First-principles data

r2SCAN+U run on trigonal MnPO3 (space group No. 162) finished: maximum local moment m_max = 4.26 μB, μ_0M = 0.00 T, magnetic energy difference ΔE = E_other − E_FM (lowest-energy other order) = -71 meV per magnetic atom
r2SCAN+rVV10 run on monoclinic Cu3Tl5Br9 (space group No. 8) finished: maximum local moment m_max = 0.31 μB, μ_0M = 0.00 T, magnetic energy difference ΔE = E_other − E_FM (lowest-energy other order) = -8 meV per magnetic atom
r2SCAN run on hexagonal TaU2C3 (space group No. 194) finished: maximum local moment m_max = 1.13 μB, μ_0M = 0.40 T, magnitude of the spin polarisation P at the Fermi energy = 65 %, magnetic energy difference ΔE = E_other − E_FM (lowest-energy other order) = 9 meV per magnetic atom
r2SCAN run on Mn4FeSb5 (space group P63/mmc) finished: maximum local moment m_max = 3.91 μB, μ_0M = 0.98 T, magnitude of the spin polarisation P at the Fermi energy = 31 %, magnetic energy difference ΔE = E_other − E_FM (lowest-energy other order) = 28 meV per magnetic atom
r2SCAN+U run on monoclinic CoSeO4·H2O (space group No. 15) finished: maximum local moment m_max = 2.62 μB, μ_0M = 0.00 T, magnetic energy difference ΔE = E_other − E_FM (lowest-energy other order) = -6 meV per magnetic atom
PBE run on triclinic GaGdEu2S5 (space group No. 2) finished: maximum local moment m_max = 6.80 μB, μ_0M = 0.37 T, magnitude of the spin polarisation P at the Fermi energy = 77 %, magnetic energy difference ΔE = E_other − E_FM (lowest-energy other order) = -12 meV per magnetic atom
r2SCAN run on LuCo4Au (space group F-43m) finished: maximum local moment m_max = 1.86 μB, μ_0M = 0.91 T, magnitude of the spin polarisation P at the Fermi energy = 66 %, magnetic energy difference ΔE = E_other − E_FM (lowest-energy other order) = 73 meV per magnetic atom
r2SCAN+U run on triclinic Mn3Pr4GeO12 (space group No. 2) (remark: 4f moments left out) finished: maximum local moment m_max = 4.04 μB, μ_0M = 0.62 T, magnetic energy difference ΔE = E_other − E_FM (lowest-energy other order) = 18.8 meV per magnetic atom